Computed values

r2SCAN meta-GGA run on YbYGe2O7 in C2 finished: average volume of ytterbium atoms by Bader partitioning = 12.9 Å3, average volume of yttrium atoms by Bader partitioning = 13.2 Å3, average volume of germanium atoms by Bader partitioning = 7.6 Å3, average volume of oxygen atoms by Bader partitioning = 15.9 Å3